Ti₃VO₈ (No. 8), (001) plane strained biaxially by +0.5% by GGA-PBE → magnetic moment 0.1 μB/atom
CdMnSeTe (No. 8) by GGA-PBE → magnetic moment 0.0 μB/atom
ZnCrF6 (R-3), on the lattice of ZnPtF6 by GGA-PBE → magnetic moment 0.2 μB/atom
YFeNi₄Se₈ (No. 216), at a pressure of 1.5 GPa by GGA-PBEsol → magnetic moment 0.0 μB/atom